At the PET-OMat-S (machine-learned potential) level, BaCdLaSrTe4 in P2/m, monoclinic shows a G_VRH of 14.44 GPa, an E_VRH of 37.58 GPa, a ν_H of 0.301, a longitudinal sound velocity v_l (polycrystalline) of 3.027 km s⁻¹, a transverse acoustic velocity v_T in polycrystalline form of 1.615 km s⁻¹ and a θ_D from elastic constants of 161.2 K.
According to PET-MAD-S 1.6+D3(BJ) (machine-learned potential), AsITe in C2/m, monoclinic has a G_VRH of 5.78 GPa, an E_VRH of 15.83 GPa, an energy relative to the P3m1 phase of 0.23 meV atom⁻¹ and a ν_H of 0.369.